Crystal	Space group	System	Theory	Remark	Formation energy [eV]
AuRb$_4$ICl$_2$	No. 10	neutral point defect $\mathrm{V_{I}}$, 32-atom cell, μ$_i$ = μ$_i$(pure element)	LDA	doubtful: it includes the strain energy of another functional's geometry	4.46
Ga$_8$TeSe$_5$S$_2$	No. 6	neutral point defect $\mathrm{V_{S}}$ (site 2 of 2), 32-atom cell, μ$_i$ = μ$_i$(pure element)	PET-MAD-S 1.6+D3(BJ) (machine-learned potential)	-	3.69
InAu$_3$Sc$_4$	No. 166	neutral point defect $\mathrm{Sc_{Au}}$ (8-fold site), 32-atom cell, μ$_i$ = μ$_i$(pure element)	PBEsol	-	2.39
Sn$_3$CaBa$_4$O$_{12}$	No. 229	neutral point defect $\mathrm{V_{O}}$ (next to 2 Sn), 40-atom cell, μ$_i$ = μ$_i$(pure element)	r²SCAN	-	-0.42
Al$_3$Ru$_8$Ti$_5$	No. 10	neutral point defect $\mathrm{V_{Ru}}$ (next to 6 Ru and 8 Ti), 32-atom cell, μ$_i$ = μ$_i$(pure element)	r²SCAN	-	3.12
WTiHfGe$_6$	No. 3	neutral point defect $\mathrm{Ti_{W}}$, 36-atom cell, μ$_i$ = μ$_i$(pure element)	r²SCAN	-	-1.59
Sn2Ge6Se7Te	Pm	neutral Ge-on-Sn antisite (site 1 of 2), 32-atom cell, from the pure elements	r²SCAN+rVV10+SOC	doubtful: it includes the strain energy of another functional's geometry	0.47
Al$_4$Ni$_3$Ru$_3$Nb$_2$	No. 1	neutral point defect $\mathrm{Ni_{Ru}}$ (site 2 of 3), 36-atom cell, μ$_i$ = μ$_i$(pure element)	PBEsol	doubtful: it relaxed to a cell whose proportions differ from the given one's by over 8%	0.49